DFT results

GGA-PBE predicts that PbSnO3 (I4/m) has a density of 6.899 g/cm³, a mean distance to the nearest neighbour of 2.062 Å, a lattice constant a of 13.53 Å, a lattice constant c of 3.936 Å and a mean distance from the Sn site to its 4 nearest neighbours of 2.042 Å. Experimentally, PbSnO3 (phase not stated) has a density of 8.1 g/cm³.